PBE run on Cr₃N₂H in R-3m finished: net magnetization = 0.00 μB per atom
r2SCAN+rVV10 run on ScICl in C2/m finished: E_form = -1.79 eV per atom
r2SCAN run on Hf₃ZrBN₃ in Pm-3m finished: ρ = 11.53 g/cm^3, cohesion energy = 7.35 eV per atom, density of states at the Fermi energy = 0.26 per eV per atom
r2SCAN run on GdFe₃CoB in P6/mmm finished: volume = 13.2 Å³/atom
r2SCAN+rVV10 run on Sr₂CaBr₆ in Pbcn finished: volume = 35.2 Å³/atom
r2SCAN+U run on K3Co4O8 in P4mm finished: ρ = 3.52 g/cm^3, density of states at the Fermi energy = 0.249 per eV per atom
r2SCAN+U run on Li₃FeF₆ in C2 finished: E_form = -2.96 eV per atom
r2SCAN+U run on MnF₂ in Aea2 finished: ρ = 4.31 g/cm^3, energy above the convex hull of competing phases = 22 meV per atom; vs measured: MnF2 (P42/mnm): density 3.98 g/cm³ (given as specific gravity)